When MgHg₄SeTe₄ [Imm2, no. 44] is calculated with DFT (LDA) (remark: doubtful: it includes the strain energy of another functional's geometry), the E_f is -0.30 eV per atom.

We ran r2SCAN+SOC on La2Pd4Sn3Si [P-4m2] and found that its E_f is -0.84 eV per atom.

When YMn₃Ga₉ [C2/m, no. 12] is calculated with SevenNet-0 (machine-learned potential), the E_f is -0.26 eV per atom.

When CoRuZrSi2 [F222] is calculated with DFT-HSE06, the E_f is -0.81 eV per atom.